[Ta(HCO3)(OH)4(H2O)] species in an aqueous medium, distorted octahedral, singlet, ligand bound by 1 O, protonated at O; ligand, in any protonation state: carbonate by ωB97M-V/SMD//B3LYP-D4 with no outer waters -> Wiberg bond order of the Ta–O bond to the ligand 0.58, lowest Wiberg index between tantalum and a hydroxo ligand 0.70, highest WBI among the Ta–OH bonds 0.95, Wiberg bond order between Ta and coordinated water 0.29